Simulation summary

| crystal | symmetry | measured | functional | result |
|---|---|---|---|---|
| Cs3K(TeO3)2 | P-3m1, #164 | - | r²SCAN+rVV10 | density 4.55 g/cm^3; energy above the convex hull of competing phases -4 meV atom⁻¹; cohesive energy 3.79 eV per atom |
| CsSbAsF7 | P1, #1 | - | r²SCAN | density 4.12 g/cm^3; energy above the convex hull of competing phases 4 meV atom⁻¹; cohesive energy 3.79 eV per atom |
| MgF2 | P42/nmc | MgF2 (P42/mnm): cohesive energy = 352 kcal/mol; MgF2 (tetragonal, P42/mnm): density = 3.13 g/cm³ | r²SCAN | density 3.28 g/cm^3; cohesive energy 4.88 eV per atom |
| TaO2(CNO) | P4mm, #99 | - | r²SCAN+rVV10 | density 4.27 g/cm^3; cohesive energy 6.14 eV per atom |
| ferroelectric lithium metatantalate | R3c, #161 | density = 7.5 g/cm³ (single crystal) | r²SCAN+rVV10 | density 7.53 g/cm^3; energy above the convex hull of competing phases -38 meV atom⁻¹; cohesive energy 6.68 eV per atom |
| TaSi2P2 | R3m, #160 | - | r²SCAN | density 5.17 g/cm^3; cohesive energy 5.11 eV per atom; N(EF) 0.217 per eV per atom |
| ScMg3 | Fm-3m | - | r²SCAN | density 2.18 g/cm^3; energy above the convex hull of competing phases -8 meV atom⁻¹; cohesive energy 2.32 eV per atom; N(EF) 0.52 per eV per atom |
| KAlH4 (potassium tetrahydroaluminate) | Ama2, #40 | KAlH4 (Pnma): density = 1.24 g/cm³ | r²SCAN | density 1.27 g/cm^3; cohesive energy 2.55 eV per atom |
| CaPd2Sn2 | P-4m2, #115 | - | GGA-PBEsol | density 6.41 g/cm^3; N(EF) 0.75 per eV per atom |
| RbBa(CO3)F | Imm2, #44 | - | r²SCAN | density 3.83 g/cm^3; energy above the convex hull of competing phases 17 meV atom⁻¹; cohesive energy 5.39 eV per atom |
| YAsS | C2/m, #12 | - | r²SCAN+D4 | density 5.27 g/cm^3; energy above the convex hull of competing phases 7 meV atom⁻¹; N(EF) 0.01 per eV per atom |
| NaTi2CO2 | P-3m1, #164 | - | r²SCAN+rVV10 | density 4.38 g/cm^3; energy above the convex hull of competing phases -36 meV atom⁻¹; cohesive energy 6.30 eV per atom; N(EF) 0.21 per eV per atom |
| TlIn2Cl3 | Cmcm | - | vdW-DF-cx | density 5.25 g/cm^3 |
| SbTeCl | P3m1 | - | r²SCAN+rVV10 | density 5.06 g/cm^3; energy above the convex hull of competing phases 4 meV atom⁻¹; cohesive energy 2.76 eV per atom |
| ordered Hf0.5Zr0.5F4 | P-4, #81 | - | r²SCAN | density 6.44 g/cm^3; cohesive energy 5.91 eV per atom |
| RePt4 | I4/m, #87 | - | r²SCAN | density 21.38 g/cm^3; cohesive energy 6.16 eV per atom; N(EF) 0.59 per eV per atom |
| CuTh2N3 | R-3m | - | r²SCAN | density 8.94 g/cm^3; cohesive energy 6.38 eV per atom |
| SrCeO3 | Pnma | density = 5.81 g/cm³ (orthorhombic perovskite, 298 K, theoretical density from lattice parameters, X-ray diffraction) | r²SCAN | density 5.74 g/cm^3; energy above the convex hull of competing phases 21 meV atom⁻¹; cohesive energy 6.29 eV per atom |
| SrCo2Ge2O7 | Cmcm, #63 | - | r²SCAN | density 4.44 g/cm^3; energy above the convex hull of competing phases 38 meV atom⁻¹; cohesive energy 5.11 eV per atom |
| NaCdSb | P63mc | - | r²SCAN+rVV10 | density 5.56 g/cm^3; energy above the convex hull of competing phases -115 meV atom⁻¹; cohesive energy 2.19 eV per atom |
| RbPo2 | I4/mmm, #139 | - | r²SCAN+rVV10 | density 6.32 g/cm^3; cohesive energy 2.51 eV per atom; N(EF) 0.331 per eV per atom |
| TiO(SO4) (titanium oxide sulfate) | P2_12_12_1, #19 | TiO(SO4) (phase not stated): density = 2.96 g/cm³ | r²SCAN+rVV10 | density 2.93 g/cm^3; energy above the convex hull of competing phases 8 meV atom⁻¹; cohesive energy 5.44 eV per atom |
| LiClO2 (lithium chlorite) | P4_2/ncm, #138 | - | r²SCAN+rVV10 | density 2.26 g/cm^3; energy above the convex hull of competing phases 251 meV atom⁻¹; cohesive energy 3.00 eV per atom |
| RbTi2NbBi4 | C2/m, #12 | - | r²SCAN | density 8.18 g/cm^3; energy above the convex hull of competing phases 14 meV atom⁻¹; cohesive energy 3.51 eV per atom; N(EF) 0.41 per eV per atom |